Crystal	System	Functional	Mean Bader charge of Al [e]	Mean Bader charge of Sc [e]	Mean Bader charge of Hf [e]	Mean Bader charge of N [e]
Hf-doped layered hexagonal Al0.75Sc0.25N with charge-compensating cation vacancies (Hf on 6.25%, vacancies on 2.08% of cation sites), layers held flat	in-plane cell vectors of the wurtzite phase's (0001) plane scaled by 0% biaxial strain, one special quasi-random Al32Sc12Hf3N48 cell	r2SCAN+rVV10	2.52	1.86	2.33	-2.29